Simulation summary

AlN (space group P63mc, hexagonal), decohesion at a (10-10) layer of arsenic atoms substituting for nitrogen, wurtzite phase, As areal density 1.62 nm⁻² (1 per 4 in-plane primitive cells), neutral supercell, cleavage plane between atomic layers separated by 1.79 Å, mixed Al/N termination on each side, As on the relaxed cleavage surface | DFT (r2SCAN) (remark: may depend on the slab's thickness; may be a surface state) | depth of the highest filled level below the vacuum level (of the face with As): 5.22 eV
NaCl (space group Fm-3m, cubic), (210) facet, relaxed 1×1 slab, Na–Cl-terminated on both sides, thickness 16.3 Å, interlayer spacing 1.25 Å at the cleavage plane | DFT (r2SCAN) (remark: may be a surface state) | depth of the highest filled level below the vacuum level: 6.95 eV